Ni₈Ir₂Ge [C2/m, No. 12]
functional: r²SCAN
ΔEf: -0.06 eV/atom